Formula	Space group	Case	Functional	Remark	²⁷Al Fermi contact coupling A_iso [MHz]	b(²⁷Al) = (A_∥ − A_iso)/2 [MHz]
wurtzite AlN	P63mc	O on N's site next to Zr on Al's site, charge 0, spin 1, about Cs symmetry, nucleus: Al with 4 N at 1.85 to 1.90 Å, 3.33 Å from the atom with the most spin	PBEsol on HSE06 geometries	the ground state is unsure; the isotropic part lacks core polarization	6.58	0.37